DFT results

Formula  Space group  System  Theory  Remark  Impurity–vacancy binding energy (positive if attractive) [eV]
NiSi2 (nickel disilicide)  Fm-3m, no. 225  Rh diffusion via vacancies, substitutional on the Ni site, paired with V_Ni  RPBE on r2SCAN geometries  not checked against measurements  0.01
NbC (niobium monocarbide)  Fm-3m, no. 225  Rh diffusion via vacancies, substitutional on the C site, paired with V_C  PBEsol on r2SCAN geometries  not checked against measurements; the ideal crystal is unstable in this method  0.01
Ti2CN  I41/amd, no. 141  La diffusion via vacancies, ordered compound, not a random alloy, X_Ti–V_Ti pair (X = migrating atom)  PBEsol on r2SCAN geometries  not checked against measurements  0.57
TiN  Fm-3m  Sb migration by the vacancy mechanism, on Ti's site, paired with a vacancy of Ti  optB86b-vdW on r2SCAN geometries  not checked against measurements  0.38
IrAl  Pm-3m, no. 221  Ge diffusion via vacancies, substitutional on the Al site, paired with V_Al  r2SCAN meta-GGA  not checked against measurements; the ideal crystal is unstable in this method  0.47
Ti2AlN  P63/mmc, no. 194  Be diffusion via vacancies, substitutional on the Al site, paired with V_Al  r2SCAN meta-GGA  not checked against measurements  -0.02
V2AlC (vanadium aluminum carbide)  P63/mmc, no. 194  La diffusion via vacancies, substitutional on the Al site, paired with V_Al  r2SCAN meta-GGA  not checked against measurements; may not be converged with the cell's size  1.57
MoC (molybdenum monocarbide)  P-6m2, no. 187  Ni diffusion via vacancies, substitutional on the C site, paired with V_C  r2SCAN meta-GGA  not checked against measurements  0.25
Nb4N3  I4/mmm, no. 139  Na diffusion via vacancies, substitutional on the Nb site, paired with V_Nb  optB86b-vdW on r2SCAN geometries  not checked against measurements  -0.02
AuAl2 (purple gold)  Fm-3m, no. 225  Cu diffusion via vacancies, substitutional on the Al site, paired with V_Al  optB86b-vdW on r2SCAN geometries  not checked against measurements  0.06
Ni2Si  Pnma  La migration by the vacancy mechanism, on Ni's site, paired with a vacancy of Ni, axes b < a < c  RPBE on r2SCAN geometries  not checked against measurements; the host rearranges differently round the pair and the lone vacancy; in the lowest pair an atom of Si has filled the Ni vacancy and left its own site empty  1.32
ZrSi2  Cmcm  Ti migration by the vacancy mechanism, on Zr's site, paired with a vacancy of Zr, axes c < a < b  RPBE on r2SCAN geometries  not checked against measurements  0.13
Ti3SiC2 (titanium silicocarbide)  P63/mmc, no. 194  Re diffusion via vacancies, substitutional on the Si site, paired with V_Si  optB86b-vdW on r2SCAN geometries  not checked against measurements  0.06
NbSi2 (niobium disilicide)  P6222, no. 180  Ge diffusion via vacancies, substitutional on the Si site, paired with V_Si  r2SCAN meta-GGA  not checked against measurements  0.17
RhAl  Pm-3m  Y migration by the vacancy mechanism, on Al's site, paired with a vacancy of Al  r2SCAN meta-GGA  not checked against measurements  0.11
PtAl2  Fm-3m  Ag migration by the vacancy mechanism, on Al's site, paired with a vacancy of Al  r2SCAN meta-GGA  not checked against measurements  0.07